DFT results

[revPBE+D3(BJ)] ZnGaInO₄ (space group #160), (112̄0) surface plane, d_slab = 5.0 Å (remark: doubtful: it includes the strain energy of another functional's geometry): surface formation energy = 1.45 J m-2